Computed values

Formula & Symmetry & Case & Method & Remark & Result \\
\hline
gas-phase protonolysis of (EtCp)Rh(CO)2 by HCl, giving RhCl(CO)₂ and EtCpH & - & EtCpH: 1-ethylcyclopentadiene & transition-state theory with Eckart tunneling on ωB97M-V//ωB97X-D3(BJ) & this method missed its lab check on rates & log10 of the per-collision reaction probability at 100 °C in the high-pressure limit -18.4; log10 of the per-collision reaction probability at 200 °C in the high-pressure limit -15.4; log10 of the per-collision reaction probability at 300 °C in the high-pressure limit -13.5; log10 of the per-collision reaction probability at 400 °C in the high-pressure limit -12.1 \\
atomic H adsorbed on Al/Rh-terminated RhAl(110) precovered with 7.9 CH₃ per nm² & - & in-plane cell area 1.01 nm² & r²SCAN+rVV10//rev-vdW-DF2 & the same calculation in rev-vdW-DF2 missed its lab check on clean surfaces & formation energy w.r.t. H₂ gas -0.40 eV; change in adsorption energy relative to the clean surface (positive = weaker binding) 0.20 eV \\
Ga₂O₃ in the amorphous phase & - & Ga atom (bonded to 4 O at 1.78 to 1.89 Å), non-defective cell, melt-quench realization 5 & DFT (r2SCAN) & such values missed their lab check; a learned potential made the glass & C_Q(⁷¹Ga) -22.3 MHz; asymmetry parameter of the nuclear quadrupole interaction 0.05 \\
clean (110) surface of molybdenum & - & Si atom (bonded to 3 H, and to 3 Mo of the surface) of intact adsorbed SiH3, θ = 0.89 nm⁻² & r²SCAN+rVV10 & at best metastable, as a reacted form is lower & smallest bonded Si–H distance 1.49 Å; length of the longest silicon–hydrogen bond 1.71 Å; minimum Si–Mo bond distance to the substrate 2.52 Å; longest Si–Mo bond length to the surface 2.57 Å; vertical position with respect to the top non-H surface atom prior to adsorption 1.9 Å \\
gas-phase ligand-exchange reaction TaH(CH₃O)₄ + AlH₃ → TaH₂(CH₃O)₃ + AlH₂(CH₃O) & - & - & r²SCAN-D4//ωB97X-D3(BJ) & not checked against measurements & 298 K reaction enthalpy 12.9 kJ/mol \\
elementary step cyclo[CH₂CH₂CH₂CH₂CH₂CH₂CH₂CH]* → cyclo[CH₂CH₂CH₂CH₂CH₂CH₂CHCH]* + H* on the Rh(100) surface & - & - & rev-vdW-DF2 & this method missed its lab check & reaction barrier measured from the adsorbed reactant 0.21 eV \\
SiGe (F-43m) with O on 3.12% of the Si sites (7.3×10²⁰ cm⁻³) & - & ordered alloy, periodic array of neutral dopants, at the undoped r2SCAN lattice, site symmetry 3m, no spin-orbit coupling & LAK on r²SCAN geometries & not checked against measurements; another form is close in energy, and other methods may prefer it & computed average second-lowest impurity-band energy in the gap above the valence-band edge 0.92 eV; computed bottom of the second-lowest impurity band in the gap above the valence band edge 0.52 eV; computed upper edge of the second-lowest in-gap impurity band relative to the VBM 1.07 eV; occupation of the second-lowest in-gap impurity band 0.0 %; second-lowest in-gap impurity-band weight on O 5 %; O-neighbor share of the second-lowest in-gap impurity band 47 % \\
reactant complex of the gas-phase ligand exchange Sn(N(CH3)2)4 + Al(CH3)3 → Sn(N(CH3)2)3(CH3) + Al(N(CH3)2)(CH3)2 & - & in the singlet electronic state & ωB97M-V//ωB97X-D3(BJ) & not checked against measurements & H − H(separated reactants) at 298 K -113.7 kJ/mol \\
α-cristobalite SiO₂(101) slab bearing 4.9 single silanols (≡Si-OH) per square nanometer of surface & - & band of the bend of OH bonded to Si (one mode per cell) at the reacting site before the step O-HfCl(OH)2* + H2O → O-Hf(OH)3* + HCl (earlier: HfCl4 binds at O-H and loses Cl as HCl, then H2O replaces the grafted group's Cl with OH, releasing HCl (twice)), in-plane cell area of 1.6 nm² & rev-vdW-DF2 & such values missed their lab check in r2SCAN+rVV10 & band position (harmonic approximation) 1036 cm^-1 \\
ZrSiO4 & I41/amd & Pb on Si's site & DD-RSH-CAM & spin-orbit coupling matters here, and is left out & (0/2-) charge transition level above the VBM 5.29 eV; (0/2-) charge transition level below the CBM 2.71 eV \\
gaseous Nb(O)HEt2 & - & name: diethylhydridooxoniobium & ωB97M-V//ωB97X-D3(BJ) & - & C 2p weight in the hole orbital created by vertical ionization 71 %; H 1s weight in the hole orbital created by vertical ionization 12 %; Nb 4d weight in the hole orbital created by vertical ionization 6 %; O 2p weight in the hole orbital created by vertical ionization 4 %; root-mean-square orbital radius r_rms of the electron removed by vertical ionization 2.0 Å \\
gas-phase SiF₃[N(Si(CH3)3)2] → SiF₃ + N(Si(CH3)3)2 & - & hmds: bis(trimethylsilyl)amido & PBE0-D3(BJ)//ωB97X-D3(BJ) & not checked against measurements & bond dissociation energy D_0 5.17 eV \\